DFT results

| compound | space group | system | functional | remark | result |
|---|---|---|---|---|---|
| fluorinated monoclinic HfO2(001) surface with 7.6 bridging F atoms per nm² | - | surface F atom (bonded to Hf; 0.9 Å above the adsorbate-free surface's top heavy atom) beside reacted F2 (split into 2 × F (on Hf)), coverage 0.95 per nm² | r2SCAN on r2SCAN+rVV10 geometries | one of several forms of this termination; the surface is metastable, as it has a lower form; other products may be lower | ground-state Bader charge of F -0.66 e; final-state Bader charge of F, including the core-hole charge 0.06 e |
| Si(100)-(2×1):Cl with one Cl per dimer Si atom | - | one impact of a neutral 25 eV Xe atom, incident along the normal, on a line that passes 1.91 Å from Si 1.2 Å below the top and 0.14 Å from Si 2.5 Å below the top, slab at 0 K, depths below the host's highest atom, negative above it | r2SCAN molecular dynamics | one trajectory, not a mean | projectile's kinetic energy 576.7 fs into the simulation 0.11 eV |
| SiO2 on the polar planes of GaN | - | N atom (bonded to 1 Si at 1.88 Å and 3 Ga at 1.89 to 1.97 Å; bonded to the added Si; 1.6 Å into the GaN from the interface at the Ga face (0001) of GaN) at a Ga dangling bond (backed by three N) with Si in place of the Ga (charge 0; 0.6 Å into the GaN from the interface at the Ga face (0001) of GaN) in a stack | r2SCAN ΔSCF on HSE06 geometries | atoms' shifts narrowly missed their lab check; one small model of the interface | N 1s binding energy minus its average over interior sites of the GaN without the defect -0.38 eV |
| zincite (zinc(II) oxide) | - | P(O), net spin 1 μB at charge +2 and 0 μB at charge +1 | HSE06 | one charge is never the lowest (negative U) | configuration-coordinate difference ΔQ between the q = +2 and q = +1 equilibrium geometries 5.99 amu^½ Å; max. atomic displacement, +2/+1 0.40 angstrom |
| HfZrO4 | Pc | Rh on Hf's site, net spin 2 μB at charge +1 and 1 μB at charge 0 | DD-r2SCAN | the host also self-traps holes; from an extrapolated curve; such barriers missed their lab check, and real ones can be far lower | hole capture barrier E_b (classical, CCD, initial charge state q = 0) 0.08 eV |
| amorphous Al2O3 with 7.2 × 10¹⁴ F atoms/cm² | - | etch step *AlF2 + *O + HF(g) + HF(g) → *AlF2-F + *O-H + HF(g) (HF splitting its H-F bond over AlF2 and O, with a second HF as the proton's relay), at a site with one Al that starts bonded to F at 1.65, F at 1.72, O at 1.79 and O at 1.82 Å, 1.11 nm² cell | RPBE//r2SCAN+rVV10 | not checked against measurements; one patch of a glass that a learned potential made; one site of one small amorphous model; the surface is metastable, as it has a lower form | energy of co-adsorption of both molecules prior to reaction (exothermic negative) -1.22 eV; relative energy of the separated products (separated reactants = 0) 0.21 eV; ΔE_rxn from isolated reactants to adsorbed products (before desorption) -0.22 eV |
| reaction ZrF4(g) + 8 SiH3Cl(g) → ZrSi2(s) + 4 SiCl2(g) + 2 SiF2(g) + 12 H2(g), per ZrF4 consumed | - | - | rev-vdW-DF2 | this method missed its lab check, putting depositions too far uphill | E_elec(products) − E_elec(reactants) 7.01 eV; Δ_rG at 200 °C, p_i = 1 bar for every gas 1.22 eV; Δ_rG at 300 °C, p_i = 1 bar for every gas 0.15 eV; Δ_rG at 400 °C, p_i = 1 bar for every gas -0.93 eV |
| outward N diffusion at Ti5Si3(0001) (Si/Ti termination) | - | the most weakly bound atom of an adsorbed layer of 4.2 N atoms/nm² (2 per cell), with the others left on the surface, from its most stable site up to 2.15 Å deep to that on the surface | RPBE + harmonic transition-state theory on rescaled rev-vdW-DF2 geometries and vibrations | not checked against measurements; a whole plane shifted sideways, so it may depend on the slab's size; a lower route may have been missed; rough, as the saddle is mainly a motion of other atoms | log₁₀ rate constant (s⁻¹) at 200 °C -19.3; log₁₀ rate constant (s⁻¹) at 300 °C -13.7; log₁₀ rate constant (s⁻¹) at 400 °C -9.7 |
| excess Cs atom dissolved in porous OSG (SiCOH) at two methyl groups per three Si | - | Fermi level at mid-gap | r2SCAN+rVV10 on r2SCAN geometries | not checked against measurements; the glass is a bond-switching model | most stable charge state 1 e |
| In-Ga-O in the amorphous phase (In:Ga at. ratio 1:2) | - | Ga atom (neighbours O at 1.85, 1.96, 2.03 and 2.04 Å; H at 1.75 Å; nearest metal Ga at 2.94 Å; 1.75 Å from the defect) at an O vacancy holding two H (charge +2; as one H on metal and a hydroxyl; the missing O was bonded to 1 In and 2 Ga; nearest metals Ga at 1.9 Å, In at 2.2 Å, Ga at 2.5 Å, Ga at 2.8 Å and Ga at 3.6 Å) | r2SCAN | such values missed their lab check; a learned potential made the glass | ⁷¹Ga quadrupole coupling constant (C_Q) 21.4 MHz; EFG tensor asymmetry 0.73 |
| unpassivated MgO(100) surface | - | reaction TiCl4 → TiCl3* + Cl* (dissociative adsorption), 1.41 nm² cell | HSE06-D3(BJ)//r2SCAN+rVV10 | not checked against measurements | adsorption energy of the reactant before it reacts (negative values mean binding) -2.84 eV; energy of reaction from isolated reactants to product, at the best site identified -1.08 eV |
| H3PO4-induced splitting of Si(OH)2F-OSiH3 (SiO2 model cluster) at its Si–O bond under aqueous conditions | - | no further explicit waters, etchant at 1 mol/L, associative path | ωB97M-V/SMD//B3LYP-D4 | this method missed its lab check; the change with temperature is unreliable | Gibbs energy of activation at 80 °C taken as the largest increase from the reactants or any preceding minimum 70.1 kJ/mol; log10 of the pseudo-first-order Eyring rate constant per bond in s⁻¹ at 80 °C and 1 mol/L etchant 2.5; Gibbs energy of activation at 160 °C taken as the largest increase from the reactants or any preceding minimum 85.0 kJ/mol; log10 of the pseudo-first-order Eyring rate constant per bond in s⁻¹ at 160 °C and 1 mol/L etchant 2.7 |